Calculations on HI(a) → H(a) + I(a) on the Mo(110) surface predosed with chlorine to a coverage of 8.9 atoms/nm² (1.12 nm² surface supercell) with RPBE//rev-vdW-DF2 (remark: not checked against measurements; the layer rearranges into a higher form than its reference, and a lower one may exist) yield a ΔE of reaction with adsorbates at infinite separation of 0.21 eV.
Calculations on diffusion of the Si self-interstitial along the coincidence interface of Si-terminated NiSi2(111) with Ti-terminated TiN(111) (matched at 7:12 surface cells, rotated by 10.9°, TiN strained by -2.8% and -2.8%) with r2SCAN (remark: this method missed its lab check; an idealized interface; the defect's lowest form includes an antisite, and might come apart) yield an energy of the defect at the boundary minus that of the same defect in bulk NiSi2 of -3.27 eV.
Calculations on AlAs (F-43m) at a substitutional C doping level of 6.8×10²⁰ cm⁻³ (Al-site dopant fraction x = 3.12%) (neutral dopants arranged periodically, fixed undoped r2SCAN cell, without spin-orbit interaction) with r2SCAN (remark: not checked against measurements) yield a proportion of the CBM wavefunction residing on C of 4.8 % and an Ec(minority spin) − Ec(majority spin) of 0.023 eV.
With PBEsol on HSE06 geometries, we obtain for the Ga(Sn)–Ta(Sn) center in rutile SnO2 (charge +1, spin 1/2, about Cs symmetry, nucleus: Sn with 6 O at 2.05 to 2.09 Å, 4.86 Å from the atom with the most spin, mean of 2 alike) (remark: the isotropic part lacks core polarization) a Fermi contact term of the ¹¹⁹Sn hyperfine interaction of 21.2 MHz and an anisotropic part (A∥ − a)/2 of the ¹¹⁹Sn hyperfine interaction of -0.15 MHz.
Calculations on the Fe(Ga)–Zn(Ga) center in α-GaN (charge-state-specific ground-state geometry) with HSE06 (remark: not checked against measurements) yield a shift of the defect formation energy on -1.5% hydrostatic volume change, q = -1, Fermi level pinned at the valence band maximum of 55 meV, a shift of the defect formation energy on +1.5% hydrostatic volume change, q = -1, Fermi level pinned at the valence band maximum of -56 meV, a ΔE_form (-2% biaxial strain, (001) plane, q = -1, EF at VBM) of 46 meV, a ΔE_form (+2% biaxial strain, (001) plane, q = -1, EF at VBM) of -226 meV, a strain-induced shift in formation energy for the lowest-energy defect orientation, uniaxial stress along [100], -1% strain, q = -1, EF = E_VBM of -28 meV and a strain-induced shift in formation energy for the lowest-energy defect orientation, uniaxial stress along [100], +1% strain, q = -1, EF = E_VBM of -51 meV.
With LDA, we obtain for a 5-layer stack of InSe in AbbA BccB AbbA CaaC AbbA stacking (site letters run upward through the stack, cations lowercase and anions uppercase) (remark: not checked against measurements) a VBM energy with the top-side vacuum level set to zero of -5.493 eV and an energy of the conduction band bottom with the top-side vacuum level set to zero of -4.903 eV.
With LAK on r²SCAN geometries, we obtain for an In atom (bonded to 5 O at 2.06 to 2.25 Å) in amorphous InGaO_x (In/Ga = 2/1) (defect-free, melt-quenched sample 8) (remark: such values missed their lab check, which had only other elements; a learned potential made the glass) a ¹¹⁵In C_Q of 214 MHz.
With ωB97M-V/SMD//B3LYP-D4, we obtain for the aqueous oxidation of the Ge-H bond of GeH(SiH3)2-H (a cluster model of SiGe) by peracetic acid with HF (3 further explicit waters, etchant at 1 mol/L, its parts already together, one-step oxidation) (remark: this method missed its lab check; probably too high, as this functional overestimates saddles with a long O-O bond) an electronic energy of the transition state relative to the separated reactants (Ge-O forms, H-O forms, Ge-H breaks, O-O breaks and 2 H transfers) of 87.9 kJ/mol.